First-principles data

## SiMe3(OH) adsorbed on bare CoSi2(111), ending in a Si-Co-Si trilayer, undissociated, 0.91 molecules/nm²
r2SCAN+rVV10 results
substrate deformation energy E_def,sub: 0.06 eV
deformation energy of the adsorbate: 0.19 eV
adsorbate-slab interaction energy, excluding deformation energies: -1.20 eV
adsorption energy contribution from nonlocal vdW correlation: -0.38 eV

## TiF₄ on O-precovered Ru(0001) (quarter monolayer, hcp hollows, 2×2 periodicity), undissociated, 0.99 molecules/nm²
r2SCAN+rVV10 results
remark: a bond of the surface opens
substrate deformation energy E_def,sub: 1.27 eV
deformation energy of the adsorbate: 2.64 eV
adsorbate-slab interaction energy, excluding deformation energies: -5.08 eV
adsorption energy contribution from nonlocal vdW correlation: -0.43 eV
ΔZPE_ads: 0.02 eV
ω_max of the adsorbate (harmonic): 755 cm-1

## pyrrole adsorbed on bare Si(100), with buckled dimers (p(2×2)), undissociated, 0.85 molecules/nm²
r2SCAN+rVV10 results
substrate deformation energy E_def,sub: 1.61 eV
deformation energy of the adsorbate: 6.50 eV
adsorbate-slab interaction energy, excluding deformation energies: -10.00 eV
adsorption energy contribution from nonlocal vdW correlation: -0.32 eV

## OH on Si₀.₅Ge₀.₅(100)-(2×1):Cl, one Cl on every dimer atom, undissociated, 0.82 molecules/nm²
r2SCAN+rVV10 results
remark: one random arrangement of the alloy; a bond of the surface opens
substrate deformation energy E_def,sub: 2.21 eV
deformation energy of the adsorbate: 0.01 eV
adsorbate-slab interaction energy, excluding deformation energies: -5.30 eV
adsorption energy contribution from nonlocal vdW correlation: -0.13 eV
ΔZPE_ads: 0.13 eV
ω_max of the adsorbate (harmonic): 3628 cm-1

## NH₂ on hydroxylated α-quartz SiO₂(0001) with 9.7 geminal (Q2) silanols per nm², undissociated, 0.70 molecules/nm²
r2SCAN+rVV10 results
substrate deformation energy E_def,sub: 0.24 eV
deformation energy of the adsorbate: 0.00 eV
adsorbate-slab interaction energy, excluding deformation energies: -0.68 eV
adsorption energy contribution from nonlocal vdW correlation: -0.08 eV
ΔZPE_ads: 0.10 eV
ω_max of the adsorbate (harmonic): 3511 cm-1

## InMe3 adsorbed on hydroxylated monoclinic HfO2(-111), with 2.3 terminal OH, 2.3 bridging OH and 2.3 H2O per nm², undissociated, 0.76 molecules/nm²
r2SCAN+rVV10 results
remark: a bond of the surface opens
substrate deformation energy E_def,sub: 0.58 eV
deformation energy of the adsorbate: 0.28 eV
adsorbate-slab interaction energy, excluding deformation energies: -2.01 eV
adsorption energy contribution from nonlocal vdW correlation: -0.46 eV

## DMA on clean Cu(100), undissociated, 0.99 molecules/nm²
r2SCAN+rVV10 results
substrate deformation energy E_def,sub: 0.07 eV
deformation energy of the adsorbate: 0.02 eV
adsorbate-slab interaction energy, excluding deformation energies: -1.25 eV
adsorption energy contribution from nonlocal vdW correlation: -0.32 eV

## WF₆ on the 2×1 reconstructed Ge(100) surface terminated by one Cl per dimer atom, undissociated, 0.78 molecules/nm²
r2SCAN+rVV10 results
substrate deformation energy E_def,sub: 0.06 eV
deformation energy of the adsorbate: 0.00 eV
adsorbate-slab interaction energy, excluding deformation energies: -0.36 eV
adsorption energy contribution from nonlocal vdW correlation: -0.26 eV